the reaction C2H4* → 2 CH2* on Al-terminated D023-ZrAl3(110); RPBE//rev-vdW-DF2 (remark: not checked against measurements); ΔEr (each adsorbed species calculated separately) -0.53 eV